DFT results

At the r2SCAN meta-GGA level, the neutral point defect v_Tl (site 1 of 2) in NaTl₃Br₄ (Cmmm) (32-atom cell) shows a mean outward shift of the defect site's first shell of neighbours of 0.112 Å and a largest shift of a host atom of 0.121 Å.
At the r2SCAN meta-GGA level, BeZn3Te2S2 (Cmm2) shows a bulk modulus of 65 GPa.
At the TASK level, a neutral Li-on-Ge antisite in Li2CdGeS4 (Pmn21) (32-atom cell) shows a net spin moment of the cell of 0.998 μB and a largest spin moment on one atom of 0.242 μB.
At the HSE06 hybrid DFT level, the (010) surface of InAl₃As₃Sb (Cm) (8.3 Å film) shows an electron affinity of 3.92 eV.
According to r2SCAN+SOC, the (100) surface of PbSn₄S₅ (I4) (13.7 Å film) (remark: doubtful: it includes the strain energy of another functional's geometry) has a surface energy of 0.10 J/m².
At the SOGGA level, Y₅Ag (P4/mmm) shows a density of states within about 0.2 eV of the Fermi level of 1.542 states/eV per atom.
According to DFT (PBEsol), Rh₃PtTe₈ (C2/m) has a density of states within about 0.4 eV of the Fermi level of 0.438 states/eV per atom.
At the r2SCAN+D3(BJ)-ATM level, the neutral point defect v_Zn (site 2 of 3) in Sr₂Zn₄InAl₃ (P-4m2) (30-atom cell, from the pure elements) (remark: doubtful) shows a formation energy of 1.48 eV.
At the HSE06 hybrid DFT level, the (110) surface of Sc2RuSn (P4/mmm) (9.1 Å film) (remark: doubtful: it includes the strain energy of another functional's geometry) shows a surface energy of 1.50 J/m².
At the HSEsol level, the point defect Sb_Cr in V₂CrMn (P4/mmm) (1 in 8) shows a density of states within about 0.4 eV of the Fermi level of 0.427 states/eV per atom.
According to DFT (PBEsol), AgBC₄N₄ (P-43m) has a volume of 18.4 Å³ per atom.
According to SOGGA, the neutral point defect v_In (site 1 of 2) in In₄GaB₂As₇ (Imm2) (28-atom cell, from the pure elements) (remark: doubtful: it includes the strain energy of another functional's geometry) has a formation energy of 2.38 eV.
At the rVV10 level, Zn₄Te₃Se (R-3m) shows a calculated band gap of 0.56 eV.
At the DFT (PBEsol) level, a (100) surface slab of Pd₂Au₆Al (about 14 Å thick (on the ordered crystal's own axes), with Pt for the outermost Au) shows a mean distance to the nearest neighbour of 2.622 Å, a height between the outermost atoms of 12.14 Å and a distance from a replaced site to the nearest atom of the rest of the film of 2.443 Å.
At the CHGNet 0.3.0 (machine-learned potential) level, the (11-20) surface of SmTlSe₂ (R-3m) (4.2 Å film) shows a surface energy of 0.34 J/m².
According to revTPSS, the (10-10) surface of CdSnCl6 (R-3) (9.0 Å film) has an ionization potential of 7.53 eV.